- MnP-type IrSi (Pnma, No. 62), (100) surface plane, 8.4 Å thick film: LDA (remark: doubtful: it includes the strain energy of another functional's geometry) surface energy 3.1 J/m²
- Ca6N2BiSb (Fm-3m): optB88-vdW mean electron mass 0.14 electron masses
- VRh2Sn (I4/mmm), (100) surface, 6.0 Å film: PBEsol work function 4.5 eV
- MoAlB (C2/c), Sn substituting for Al, 1 in 10: PBEsol density of states within about 0.4 eV of the Fermi level 0.253 states/eV per atom
- Ti2SiGe3 (C2), (100) surface, 6.4 Å film: PBEsol work function 4.3 eV
- TaW2N3 (P-6m2, No. 187), (11-20) surface plane, 8.7 Å thick film: r²SCAN+SOC density of states within about 0.2 eV of the Fermi level 0.429 states/eV per atom
- delafossite PtCoO2, (11-20) surface plane, 8.4 Å thick film: PBEsol surface energy 1.9 J/m²
- InSbSTe2 (R3m, No. 160), 2D slab, 1L nanosheet: MACE-MPA-0+D3(BJ) (machine-learned potential) cleavage energy 0.4 J/m²